Computed values

At the r²SCAN+rVV10 level, FeSi-type manganese monosilicide shows a cohesive energy of 4.51 eV per atom.